DFT results

[r2SCAN] NaVF4(001) surface (P21/c, monoclinic), 11.0 Å thick layer: ionisation energy = 4.87 eV
[HLE16] B2PSb(11-20) surface (R3m, rhombohedral), 8.6 Å thick layer: ionisation energy = 6.07 eV
[r2SCAN+rVV10] MnGa2O4(110) surface (C2/m, monoclinic), 11.5 Å thick layer (remark: not the ground state): ionisation energy = 4.53 eV
[r2SCAN+rVV10] FrNa2SbS4(100) surface (I-42m, tetragonal), 11.0 Å thick layer: ionisation energy = 6.04 eV
[HSE06] Y2CF2, (11-20)-oriented slab, approximately 7 Å thick, indexed in the ordered unit cell, with Bi on the outermost Y sites: ionisation energy = 4.02 eV
[r2SCAN+D4] SrIn2I4(110) surface (C2/m, monoclinic), 13.3 Å thick layer: ionisation energy = 5.35 eV
[r2SCAN] KCaBrI2(010) surface (P21/m, monoclinic), 4.6 Å thick layer: ionisation energy = 6.83 eV
[sX-LDA] GaAl2B2N5 (Imm2), (010) surface, 7.1 Å film: ionisation energy = 4.82 eV
[HSE06] MgPb2SSe2(010) surface (Imm2, orthorhombic), 5.9 Å thick layer: ionisation energy = 4.67 eV
[r2SCAN+D3(BJ)] InSiTe3 (P-31m, trigonal), 2D form, thickness of 2 layers: ionisation energy = 5.41 eV
[N12-SX] BaTiF6, (11-20)-oriented slab, ~7 Å thick, outermost F replaced by Br: ionisation energy = 7.89 eV
[LDA] BaAu2Si(110) surface (I41/amd, tetragonal), 3.8 Å thick layer: ionisation energy = 3.70 eV